amorphous SiO2 with 4.1 OH/nm², reaction [C5H13O2Si]* + Ru(dmbd)(CO)3 → [C5H13O2Si]Ru(dmbd)(CO)2* + CO (Ru(dmbd)(CO)3 = tricarbonyl(2,3-dimethylbutadiene)ruthenium) at a full inhibitor layer of trimethoxy(propyl)silane (bound by Si(nPr)(OMe)3 + H* → SiC5H13O2* + CH4O; 2.8 per nm²), 1.45 nm² cell
functional: optB88-vdW//r2SCAN+rVV10
remark: not checked against measurements; one patch of a glass that a learned potential made; the slab has a lower form
transition-state energy relative to the separated reactants: 1.11 eV
E_a from the adsorbed state: 1.89 eV
reaction energy before product desorption, relative to the separated reactants: 1.09 eV
ΔE_r for non-interacting reactants going to non-interacting products: 1.22 eV